Computed values

| Crystal | Symmetry | Method | Remark | Theoretical lowest direct band-gap energy E_dir [eV] |
|---|---|---|---|---|
| LiAuMoO4 | I-4 | DFT (LDA) | doubtful: it relaxed to a cell whose proportions differ from the given one's by over 8% | 2.164 |